Calculated properties

Within HSE, double perovskite Ba₂MnMoO₆ is found to have a net magnetic moment μ of 0.50 Bohr magnetons per atom.
Within GGA-PBEsol, orthorhombic In₂AlP₂Sb [Imm2, no. 44] is found to have a volume of 26.4 Å^3/atom.